Calculated properties

Q: What does DFT-r2SCAN give for Ag2Cu2TeO6 in C2/m?
A: The mean electron effective mass is 8.40 m_e.

Task: estimate the r²SCAN+rVV10 result for magnesium telluride in R3m.
Answer: mean electron effective mass 0.20 m_e

Task: estimate the r²SCAN+rVV10 result for thallium dysprosium thulium sulfide (Tl4Dy3TmS8) in R-3m.
Answer: mean electron effective mass 0.95 m_e

Q: What does DFT-r2SCAN give for potassium silver mercury fluoride (KAg2Hg2F7) in Imm2?
A: The mean electron effective mass is 0.52 m_e.

Q: What does r²SCAN+rVV10 give for claudetite (diarsenic trioxide)?
A: The mean electron effective mass is 0.92 m_e.

Q: What does r²SCAN+rVV10 give for C16H10N4O8Zn2 in P21/c?
A: The mean electron effective mass is 11.00 m_e.

Task: estimate the DFT-r2SCAN result for Li10N3At in P-6m2.
Answer: mean electron effective mass 0.38 m_e

Q: What does r²SCAN+U give for YbFeTeO6 in P-31c?
A: The mean electron effective mass is 11.00 m_e.

Task: estimate the r²SCAN+U+rVV10 result for francium vanadium bromide (FrVBr3) in P63/mmc.
Answer: mean electron effective mass 4.30 m_e

Q: What does DFT-r2SCAN give for K2ZrGe2O7 in C2/c?
A: The mean electron effective mass is 0.52 m_e.

Task: estimate the r²SCAN+rVV10 result for C13H9NO4 in P-1.
Answer: mean electron effective mass 27.00 m_e

Q: What does r²SCAN+rVV10 give for scandium indium selenide (ScInSe3) in Cmc21?
A: The mean electron effective mass is 0.50 m_e.

Task: estimate the DFT-r2SCAN result for barium gallium neptunium oxide (Ba2GaNpO6) in Fm-3m.
Answer: mean electron effective mass 1.70 m_e

Q: What does r²SCAN+rVV10 give for MgTeO3·6H2O in R3?
A: The mean electron effective mass is 2.10 m_e.

Q: What does r²SCAN+rVV10 give for cesium molybdenum phosphide (Cs6MoP4) in P63mc?
A: The mean electron effective mass is 2.80 m_e.

Task: estimate the r²SCAN+U result for lanthanum magnesium vanadium oxide (La2MgVO6) in R-3.
Answer: mean electron effective mass 6.20 m_e

Q: What does DFT-r2SCAN give for rubidium cadmium fluoride (Rb3Cd2F7) in I4/mmm?
A: The mean electron effective mass is 0.51 m_e.

Q: What does DFT-r2SCAN give for BiMgIO6 in P312?
A: The mean electron effective mass is 0.69 m_e.

Task: estimate the DFT-r2SCAN result for Y2BeAlBO7 in P21.
Answer: mean electron effective mass 1.00 m_e

Q: What does r²SCAN+rVV10 give for C10H6OS2 in P212121?
A: The mean electron effective mass is 7.20 m_e.

Task: estimate the r²SCAN+rVV10 result for TiP2Se6 in Fdd2.
Answer: mean electron effective mass 3.00 m_e

Q: What does r²SCAN+rVV10 give for bismuth(III) chloride in Pnma?
A: The mean electron effective mass is 0.68 m_e.

Task: estimate the DFT-r2SCAN result for potassium sodium iron hydride (KNa3FeH6) in R-3m.
Answer: mean electron effective mass 0.49 m_e

Task: estimate the r²SCAN+rVV10 result for C32H24N2O8Rh2 in C2/m.
Answer: mean electron effective mass 2.80 m_e

Task: estimate the DFT-r2SCAN result for strontium dioxide in C2/c.
Answer: mean electron effective mass 1.10 m_e

Q: What does r²SCAN+U give for ZnMn2(PO4)2·H2O in P21/c?
A: The mean electron effective mass is 0.49 m_e.

Q: What does DFT-r2SCAN give for Li3CaCuN2 in Imma?
A: The mean electron effective mass is 0.29 m_e.

Q: What does DFT-r2SCAN give for lithium metatantalate in P4mm?
A: The mean electron effective mass is 0.51 m_e.

Task: estimate the DFT-r2SCAN result for aluminum orthovanadate in C2/m.
Answer: mean electron effective mass 4.10 m_e

Q: What does r²SCAN+U+rVV10 give for CrP5O15 in Pc?
A: The mean electron effective mass is 34.00 m_e.

Q: What does DFT-r2SCAN give for GdInTeO6 in P312?
A: The mean electron effective mass is 0.41 m_e.

Task: estimate the DFT-r2SCAN result for KAgAlF6 in C2.
Answer: mean electron effective mass 16.00 m_e